Calculated properties

compound & space group & system & functional & remark & result & measured \\
\hline
W₂SSeTe₂ & P3m1 & +3% equibiaxial strain in (0001), other strain components zero & GLLB-SC & doubtful: the gap is so narrow that the bands may be inverted & hole mass (harmonic mean over directions) 0.743 m_e & - \\
Mg₃SiGe₂N₆ & C2/m & - & revTPSS & doubtful & hole mass (harmonic mean over directions) 0.691 m_e & - \\
21R-silicon carbide & - & under uniaxial strain of -0.75% in the [11̄00] direction & DFT (PBEsol) & - & hole mass (harmonic mean over directions) 0.677 m_e; energy relative to the unstrained cell 0.861 meV/atom; uniaxial stress, positive in tension -3.498 GPa & unstrained SiC (6H, P63mc): hole mass 1 m_e \\
MoWS₄ & - & 2D sheet, uniaxially strained in-plane by +2%, normal to a shortest lattice vector, remaining dimensions unchanged & DFT (PBEsol) & doubtful & hole mass (harmonic mean over directions) 2.942 m_e & - \\
HfSiC2 & P3m1 & on the lattice of TiSiC2 & DFT (PBE) & - & hole mass (harmonic mean over directions) 1.898 m_e & - \\
Ga₄TeSeS₂ & - & 2D sheet & LAK & - & hole mass (harmonic mean over directions) 0.231 m_e & - \\
AlIn₃Sc₂N₆ & Pm & under uniaxial strain of +1% in the [100] direction & DFT (PBEsol) & doubtful & hole mass (harmonic mean over directions) 0.756 m_e & - \\
Ge2BiSb3Se8 & Cm & - & GLLB-SC & - & hole mass (harmonic mean over directions) 0.310 m_e & - \\
ZnCd₃Se₄ & P3m1 & +1.5% shear deformation between [112̄0] and [11̄00] & DFT (PBEsol) & - & hole mass (harmonic mean over directions) 0.163 m_e & - \\
WTe2 & - & sheet, -1.5% biaxial strain in its plane & DFT (PBE) & - & hole mass (harmonic mean over directions) 0.439 m_e; energy relative to the unstrained cell 6.453 meV/atom; mean in-plane stress, positive in tension -1.660 N/m & - \\
HfGeO4 & I-4m2 & - & DFT (r2SCAN) & - & hole mass (harmonic mean over directions) 3.737 m_e & - \\
Al₂GaIn₅N₈ & Cm & (001) in-plane biaxial strain of -2.4% & DFT (r2SCAN) & - & hole mass (harmonic mean over directions) 0.390 m_e; energy relative to the unstrained cell 14.11 meV/atom; mean in-plane stress, positive in tension -6.904 GPa & - \\
Al₄Ge & R3̄m & - & DFT (LDA) & doubtful & hole mass (harmonic mean over directions) 0.258 m_e & - \\
LuGaAl2O6 & R3 & +2.4% biaxial strain in the (10-10) plane, other dimensions held & PBE+D3 & doubtful & hole mass (harmonic mean over directions) 2.946 m_e & - \\
copper(I) bromide & - & 2D sheet, at the lattice parameters of CuI & DFT (PBE) & - & hole mass (harmonic mean over directions) 2.030 m_e & - \\
Hf3Si3N8 & R3 & +0.75% uniaxial strain along [0001] & DFT (PBE) & doubtful & hole mass (harmonic mean over directions) 2.113 m_e & - \\